Simulation summary

W3CrMn8 (P3m1)
functional: MACE-MPA-0 (machine-learned potential)
formation energy: -0.10 eV per atom

monoclinic TiCo5 (#8), +0.75% biaxial strain parallel to (010)
functional: DFT (PBEsol)
computed band gap: 0.00 eV